Crystal & Symmetry & Case & Method & Remark & Lowest resonant phonon-scattering frequency (sharp or broad, from the scattering phase shifts) [THz] \\
\hline
4H-SiC & - & nickel incorporated on the silicon sublattice (Ni(Si)), 4H polytype, hexagonal silicon site, q = -2, 2 unpaired spins & PBEsol (partly with r2SCAN force constants) + T-matrix & not checked against measurements; the defect's scattering is probably a little low; a charged defect's resonance can depend on the cell's size; leaves out scattering by the defect's spin or reorientation; from a small supercell, whose images affect the defect strongly; the force constants are rough; sensitive to a small gap between the defect's levels & 2.0 \\
corundum (Al2O3) & - & chlorine incorporated on the oxygen sublattice (Cl(O)), charge state +1 & r2SCAN + T-matrix & not checked against measurements; the defect's scattering is probably a little low; a charged defect's resonance can depend on the cell's size & 6.1 \\
ZnInGaO4 & R3m & scandium incorporated on the indium sublattice (Sc(In)), ordered structure, neutral charge state & PBEsol (partly with r2SCAN force constants) + T-matrix & not checked against measurements; the real, disordered material conducts heat much less well & 2.9 \\
c-BN & - & magnesium in an interstitial position (Mg(i)), charge state +2 & HSE06 (partly with r2SCAN force constants) + T-matrix & not checked against measurements; the defect's scattering is probably a little low; a charged defect's resonance can depend on the cell's size; from a small supercell, whose images affect the defect strongly & 9.8 \\